the Nb-Co-Au compound Nb2Co2Au in P4/mbm was studied in r2SCAN, where its net magnetization equals 0.00 μ_B/atom. Within r2SCAN, copper manganese tin sulfide (CuMn3Sn2S8) in R3m is found to have a net magnetization of 0.00 μ_B/atom.